Calculated properties

vdW-DF-cx gives a film, in (101̄0) orientation, of strontium (Sr) (approx. thickness 11 Å, Pb instead of the outermost Sr) (remark: doubtful: the average over energy may be far from the value at the Fermi level itself, and can even change the other way) a density of states within about 0.2 eV of the Fermi level of 1.129 states/eV per atom. PBEsol predicts that the (100) surface of MnP-type NiSi (Pnma) (15.3 Å film) has a density of states within about 0.2 eV of the Fermi level of 0.401 states/eV per atom.